First-principles data

Q: What does r2SCANh give for Zn₂Cd₂S₃Se in R3m, no. 160 (+3% axial strain in the [0001] direction)?
A: The calculated smallest direct gap is 1.300 eV.

Task: estimate the DFT-PBEsol result for Nb₂TiHfN₄ in P2/m, no. 10 (-1% axial strain in the [001] direction).
Answer: volume 10.4 Å³ per atom

Task: estimate the SCAN result for Mg₂GeSiO₆ in R3, no. 146 (remark: doubtful: it includes the strain energy of another functional's geometry).
Answer: formation energy -2.72 eV per atom

Q: What does GFN1-xTB (tight binding) give for Ti₃ZrO₈ in P2, no. 3 (-0.8% axial strain in the [001] direction)?
A: The hole mass (harmonic mean over directions) is 1.341 m_e, the energy relative to the unstrained cell is 0.367 meV/atom and the uniaxial stress, positive in tension is -1.581 GPa.

Task: estimate the DFT (LDA) result for CuAl2-type chromium diantimonide (ISPIN = 1).
Answer: density of states within about 0.4 eV of the Fermi level 1.120 states/eV per atom

Task: estimate the DFT-PBE result for Hf₂GeTiO₈ in P4̄2m, no. 111 (at the lattice parameters of Hf₂ZrTiO₈).
Answer: calculated smallest direct gap 2.377 eV

Q: What does PW91 give for Sr2RuNbO6 in P4/mmm?
A: The density of states within about 0.2 eV of the Fermi level is 0.248 states/eV per atom, the spin polarisation near the Fermi level is -43.04 % and the largest spin moment on one atom is 0.873 μB.

Task: estimate the DFT-r2SCAN result for NiPtFeMn in Cmmm, no. 65 (under 3 GPa).
Answer: density of states within about 0.2 eV of the Fermi level 0.752 states/eV per atom, spin polarisation near the Fermi level -5.99 % and largest spin moment on one atom 2.975 μB